First-principles data

Calculations on an O vacancy near the interface of HfO2/SiO2 on Si(001) (model 2) (0.6 Å into the amorphous SiO2 from interface 3, the second interface of SiO2 with HfO2, at a site bonded to 1 Hf + 1 Si) with HSE06 hybrid DFT (remark: one site in one model) yield a net spin magnetic moment in charge state 0 of 0.00 μ_B and a min. Si-Hf distance across vacancy (charge state 0) of 2.98 Å.
With HSE06 hybrid DFT, we obtain for H-decorated O_C near the interface of SiO2 on 4H-SiC(11-20) (2.5 Å deep in the 4H-SiC, measured from interface 1) (remark: one site in one model) a net spin magnetic moment in charge state +2 of 1 μ_B and a max. Hirshfeld spin per atom (C, q = +2) of 0.57 μ_B.
Calculations on an isolated F atom on unsupported graphene with a DV defect (at its landing spot on the sheet) with RPBE-D3(0) on r2SCAN+rVV10 geometries (remark: the spin state depends on the k-mesh) yield a total magnetic moment of 0.00 μ_B.
With HSE06+D3(BJ), we obtain for an O dangling bond (backed by three Hf) with Cl in place of the O near the interface of amorphous HfO2 on monolayer MoS2 (at a depth of 1.5 Å in amorphous HfO2 from interface 2) (remark: one site in one model) a net spin magnetic moment in charge state 0 of 0.00 μ_B, a closest-neighbor bond length of the Cl atom, to Hf, charge state 0 of 2.576 Å and a net atomic charge on the Cl atom from IAO population analysis, charge state 0 of -0.32 e.
With HSE06 hybrid DFT, we obtain for C on Ga's site with added H near the interface of SiO2 on the polar faces of GaN (d = 3.7 Å into GaN, interface 1: Ga-polar GaN(0001)/SiO2) (remark: one site in one model) a net spin magnetic moment in charge state 0 of 0.00 μ_B.
Calculations on B interstitial near the amorphous SiO2/amorphous InGaZnO4 interface (within amorphous SiO2, 0.6 Å off interface 2, attached to 3 O in charge state q = +3, to 3 O in charge state q = +1) with HSE06 hybrid DFT (remark: one site in one model) yield a net spin magnetic moment in charge state +1 of 0.00 μ_B, a closest-neighbor bond length of the B atom, to O, charge state +1 of 1.357 Å and a net atomic charge on the B atom from IAO population analysis, charge state +1 of 0.64 e.
With HSE06 hybrid DFT, we obtain for interstitial O near the SiO2/Si(001) interface with 1.5% in-plane biaxial tension (8.3 Å into the Si from interface 1, bonded to 2 Si at charge 0) (remark: one site in one model) a net spin magnetic moment in charge state 0 of 0.00 μ_B, a closest-neighbor bond length of the O atom, to Si, charge state 0 of 1.612 Å and a net atomic charge on the O atom from IAO population analysis, charge state 0 of -0.92 e.
With HSE06 hybrid DFT, we obtain for the N_O substitutional defect near the Al2O3/Al0.25Ga0.75N(0001) interface (a-Al2O3/Al0.25Ga0.75N(000-1) N-face, interface 2, 4.5 Å into the a-Al2O3, site bonded to 3 Al) (remark: one site in one model) a net spin magnetic moment in charge state +1 of 2 μ_B, a closest-neighbor bond length of the N atom, to Al, charge state +1 of 1.936 Å, a net atomic charge on the N atom from IAO population analysis, charge state +1 of -0.31 e and a max. Hirshfeld spin per atom (N, q = +1) of 1.60 μ_B.
Calculations on interstitially incorporated O close to where an amorphous HfO2 film meets a single layer of WS2 (0.1 Å into the monolayer WS2 from interface 1, bonded to 1 S at charge 0, bonded to 1 H + 1 Hf at charge -2) with HSE06+D3(BJ) (remark: one site in one model) yield a net spin magnetic moment in charge state 0 of 0.00 μ_B, a closest-neighbor bond length of the O atom, to S, charge state 0 of 1.499 Å and a net atomic charge on the O atom from IAO population analysis, charge state 0 of -0.89 e.
With RPBE-D3(0) on r2SCAN+rVV10 geometries, we obtain for one H guest atom on suspended monolayer graphene with a V2 vacancy in which the 4 rim carbons are replaced by O (at its landing spot on the sheet) a total magnetic moment of 0.00 μ_B.
Calculations on V_O–N complex near the a-Al2O3/a-InGaZnO4 interface (at a depth of 6.6 Å in amorphous InGaZnO4 from interface 2) with HSE06 hybrid DFT (remark: one site in one model) yield a net spin magnetic moment in charge state 0 of 1 μ_B, a closest-neighbor bond length of the N atom, to Ga, charge state 0 of 1.937 Å, a net atomic charge on the N atom from IAO population analysis, charge state 0 of -0.83 e and a max. Hirshfeld spin per atom (N, q = 0) of 0.60 μ_B.
With HSE06 hybrid DFT, we obtain for the P_Si–H complex near the Si(001)/Si2N2O interface (3.5 Å on the silicon side of interface no. 1) (remark: one site in one model) a net spin magnetic moment in charge state +1 of 1 μ_B and a max. Hirshfeld spin per atom (Si, q = +1) of 0.39 μ_B.
Calculations on one He atom on free-standing graphene with a trivacancy (permeation TS) with RPBE-D3(0) on r2SCAN+rVV10 geometries (remark: the spin state depends on the k-mesh) yield a total magnetic moment of 1 μ_B.
Calculations on Cu on Si's site near the interface of pseudomorphic Si0.75Ge0.25 on Si(001) (2.0 Å into the Si0.75Ge0.25 from interface 1, at a site bonded to 4 Si) with HSE06 hybrid DFT (remark: one site in one model) yield a net spin magnetic moment in charge state -1 of 0.00 μ_B, a closest-neighbor bond length of the Cu atom, to Si, charge state -1 of 2.289 Å and a net atomic charge on the Cu atom from IAO population analysis, charge state -1 of 0.67 e.
With HSE06 hybrid DFT, we obtain for an In vacancy near the interface of Al2O3 on In-terminated InP(001) (1.2 Å into the InP from interface 1, the upper cation-terminated (001) face of InP against Al2O3, at a site bonded to 2 O + 2 P) (remark: one site in one model; the defect moves or rebonds away from this site; a charge may be bound only by the small cell) a net spin magnetic moment in charge state +2 of 1 μ_B, a min. O-P distance across vacancy (charge state +2) of 1.58 Å and a max. Hirshfeld spin per atom (In, q = +2) of 0.43 μ_B.
Calculations on a Ga dangling bond (backed by three N) after F addition, near the HfO2/GaN(0001) interface (d = 0.7 Å into GaN, interface 1: Ga-polar GaN(0001)/HfO2) with HSE06 hybrid DFT (remark: one site in one model; the passivant also bonds to other atoms) yield a net spin magnetic moment in charge state 0 of 0.00 μ_B, a closest-neighbor bond length of the F atom, to Ga, charge state 0 of 1.821 Å and a net atomic charge on the F atom from IAO population analysis, charge state 0 of -0.54 e.
Calculations on an adatom of Ni on the S face on free-standing monolayer MoSSe (Janus 2H) with HSE06 hybrid DFT (remark: such sites, shapes and spins missed their lab check) yield a total spin moment, charge state +1 of 1 μ_B, a dNN(Ni–S), q = +1 of 2.25 Å, a Ni height above the top atomic layer in charge state +1 of 1.22 Å, a Bader charge on Ni (q = +1) of 0.64 e, a total spin moment, charge state 0 of 0.0 μ_B and a dNN(Ni–S), q = 0 of 2.12 Å.
With HSE06 hybrid DFT, we obtain for a Si vacancy with added 3 H near the interface of pseudomorphic Si0.5Ge0.5 on Si(001) (3.4 Å into the Si from interface 1) (remark: one site in one model) a net spin magnetic moment in charge state -1 of 0.00 μ_B.
Calculations on N on O's site with added H near the interface of amorphous SiO2 on β-Ga2O3(-201) (3.1 Å into the β-Ga2O3 from interface 1) with HSE06 hybrid DFT (remark: one site in one model) yield a net spin magnetic moment in charge state 0 of 0.00 μ_B.
With HSE06 hybrid DFT, we obtain for a regular Si–Si bond with 2 extra H near the interface of SiO2 on Si0.75Ge0.25(001) strained to the silicon lattice (located in Si0.75Ge0.25, interface 1 at a distance of 1.6 Å) (remark: one site in one model; its depth differs with its charge) a net spin magnetic moment in charge state 0 of 0.00 μ_B.
With HSE06 hybrid DFT, we obtain for V_O–N complex near the a-Al2O3/a-InGa3Zn2O8 interface (at a depth of 0.4 Å in amorphous Al2O3 from interface 2) (remark: one site in one model; the defect moves or rebonds away from this site) a net spin magnetic moment in charge state +5 of 0.00 μ_B, a closest-neighbor bond length of the N atom, to O, charge state +5 of 1.201 Å and a net atomic charge on the N atom from IAO population analysis, charge state +5 of 0.36 e.
Calculations on a regular Hf atom (as a self-trapping site) near the interface of amorphous HfO2 on amorphous InGaZn4O7 (site in the amorphous HfO2 film, 3.4 Å off interface 2, CN = 6 (O)) with HSE06 hybrid DFT (remark: one site in one model) yield a net spin magnetic moment in charge state 0 of 0.00 μ_B.
With HSE06 hybrid DFT, we obtain for a Ge dangling bond with two Ge back bonds and one O back bond near the Ge(001)/Al2O3 interface after Cl addition (distance from interface 2 0.2 Å, within Ge, underside (001) face adjoining Al2O3) (remark: one site in one model) a net spin magnetic moment in charge state -1 of 1 μ_B, a closest-neighbor bond length of the Cl atom, to Ge, charge state -1 of 2.311 Å, a net atomic charge on the Cl atom from IAO population analysis, charge state -1 of -0.24 e and a max. Hirshfeld spin per atom (Ge, q = -1) of 0.32 μ_B.
With HSE06 hybrid DFT, we obtain for O interstitial near the amorphous HfO2/amorphous InGa3Zn2O8 interface (inside the amorphous HfO2 film, 3.1 Å off interface 1, +2 state bonded to 1 hafnium and 2 oxygen, -2 state bonded to 4 hafnium) (remark: one site in one model; its depth differs with its charge) a net spin magnetic moment in charge state -1 of 1 μ_B, a closest-neighbor bond length of the O atom, to Hf, charge state -1 of 2.104 Å, a net atomic charge on the O atom from IAO population analysis, charge state -1 of -0.74 e and a max. Hirshfeld spin per atom (O, q = -1) of 0.70 μ_B.